First-principles data

| Formula | Case | Method | Remark | log10(r/s⁻¹) for barrier crossing per vacant site from the gas at 1 Torr and 25 °C | log10(r/s⁻¹) for barrier crossing per vacant site from the gas at 1 Torr and 250 °C | log10(r/s⁻¹) for barrier crossing per vacant site from the gas at 1 Torr and 600 °C | log10 of the elementary-step rate constant in s⁻¹ from the adsorbed state at T = 25 °C | log10 of the elementary-step rate constant in s⁻¹ from the adsorbed state at T = 250 °C | log10 of the elementary-step rate constant in s⁻¹ from the adsorbed state at T = 600 °C |
|---|---|---|---|---|---|---|---|---|---|
| Si(100)-(2×1), with one H on each dimer atom | etch step (*Si)2(*SiH)CF + HF(g) → (*Si)(*SiH)CHF + *SiF (HF breaking the C-Si back bond; C in place of the reacting Si atom), 1.18 nm² cell | transition-state theory on HSE06-D3(BJ)//r2SCAN+rVV10 with a ωB97M-V cluster correction | r2SCAN+rVV10 missed its lab check on barriers | -22.0 | -11.3 | -5.5 | -17.9 | -4.9 | 2.1 |